Computed values

formula	symmetry	system	theory	remark	typical Y–Y nearest-neighbor distance [angstrom]	typical d_NN(Y→Al) [angstrom]	typical Al–Al nearest-neighbor distance [angstrom]
AlY	Cmcm	aluminum atoms randomly occupying yttrium lattice sites, 12% of Y sites, equivalent to 6.2 per 100 total lattice sites	PBEsol	even the perfect host changes shape in PBEsol, so it may not keep this structure; the lattice partly rebuilt itself on relaxing; a cell changed shape, which a film might not allow	3.43	3.00	2.69